LaPdAuSn2 (#129) by DFT-PBEsol (remark: without LO-TO splitting) => top zone-centre optical mode 215 cm-1
Ba3MnSb2O6 (P-3m1) by DFT-PBEsol (remark: without LO-TO splitting) => top zone-centre optical mode 486 cm-1
Co2V2O7 (C2/m) by DFT-PBEsol (remark: without LO-TO splitting) => top zone-centre optical mode 833 cm-1
Rb2MgCl2Br2 (#139) by DFT-PBEsol (remark: without LO-TO splitting) => top zone-centre optical mode 267 cm-1